[rev-vdW-DF2//r²SCAN+rVV10] Si(111), with one CH3 on each top Si atom, etch step (*Si)3Si(CH3) + H2O(g) + H2O(g) → (*Si)3Si(OH) + CH4(g) + H2O(g) (H2O replacing CH3, with a second H2O as the proton's relay), 1.15 nm² cell (remark: r2SCAN+rVV10 missed its lab check on barriers): ΔE‡ relative to the adsorbed reactants = 3.14 eV, transition-state energy relative to the separated reactants = 2.69 eV, backward barrier from the surface-bound products = 3.94 eV
[RPBE//r²SCAN+rVV10] α-cristobalite SiO2(101) with 4.9 single silanols per nm², reaction Zn-O-H* + Hf(NMe2)4 → Zn-O-Hf(NMe2)3* + HNMe2 (next cycle's ligand exchange; following O-H* + ZnMe2 → O-ZnMe* + CH4 and then O-ZnMe* + H2O → O-Zn(OH)* + CH4; the grafted Zn is bonded to one O and one OH of the surface), 1.63 nm² cell (remark: r2SCAN+rVV10 missed its lab check on barriers; a barrierless path may exist; a lower path may exist): forward reaction barrier from the adsorbed state = 0.31 eV, transition-state energy relative to the separated reactants = 0.11 eV, backward barrier from the adsorbed products = 1.23 eV, overall barrier height, largest energy difference between any state and a later, higher one, counting desorption = 0.31 eV